Calculated properties

Q: What does r²SCAN give for W4Mo5Cr [#123]?
A: The plasma frequency is 6.76 eV, the vF,rms is 7.35 ×10⁵ m/s, the λ × ρ0 is 8.50 ×10⁻¹⁶ Ω m², the minimum plasma frequency is 6.59 eV, the max. plasma freq. is 6.85 eV and the ρλ product along the best axis is 8.32 ×10⁻¹⁶ Ω m².

Task: estimate the r²SCAN result for Ni4Pt5Ag [P4/mmm].
Answer: ħω_p (intraband, unscreened) 6.16 eV, smallest principal Drude plasma energy ħω_p 4.69 eV, plasmonic figure of merit −ε′/ε″ at 633 nm 0.69, fraction of incident sunlight absorbed by an opaque specimen 27 %, T_vis of a 10 nm film 20 % and width of the energy range where the principal components of Re ε differ in sign 0.00 eV